Computed values

compound, system, method, remark, A_iso(¹¹⁵In) [MHz], weakest principal hyperfine coupling to the indium-115 nucleus [MHz], principal hyperfine parameter A_ii of ¹¹⁵In (second largest in magnitude) [MHz], strongest principal hyperfine coupling to the indium-115 nucleus [MHz]
amorphous InGaZnO4, "In atom (neighbours O at 2.06, 2.08, 2.16, 2.28 and 2.38 Å; H at 2.35 Å; nearest metal Zn at 3.18 Å; 2.35 Å from the defect) at interstitial H (charge 0; as H on metal; nearest metals Zn at 1.7 Å, Zn at 1.8 Å, In at 2.4 Å, Zn at 2.5 Å and In at 3.2 Å)", DFT-r2SCAN, a learned potential made the glass; this method's Ga and In couplings were 30 to 70% too small in two measured radicals; the isotropic part lacks core polarization; this form is never the stable one in HSE06, -110, -107, -111, -113